According to hybrid DFT (HSE06), intermetallic RuAl3 in P42/mnm has a calculated bandgap energy of 0.48 eV.
According to DFT (r2SCAN), the yttrium cobalt germanide YCo4Ge6 in I-42m has a smallest zone-centre mode Grüneisen parameter γi (ω > 50 cm⁻¹) of 0.99, a mode Grüneisen parameter γi for the highest zone-centre optical mode of 2.11, a frequency shift per unit pressure of the highest Gamma-point phonon of 5.00 cm⁻¹ per GPa, a highest zone-centre vibrational wavenumber excluding the longitudinal-optical (LO) shift of 339 cm^-1, a pressure-induced shift rate of the highest-frequency Raman peak of 5.00 cm⁻¹ per GPa and a bulk modulus under hydrostatic pressure of 143 GPa.
According to DFT (r2SCAN), ordered CuIn0.5Al0.5Se1.5S0.5 in P1 has a ΔEf of -0.69 eV/atom.
According to DFT (r2SCAN), intermetallic Zr3Al in P63/mmc has a calculated bandgap energy of 0.00 eV. As measured, Zr3Al (Pm-3m) has a band gap of 0 eV (a metal, no gap).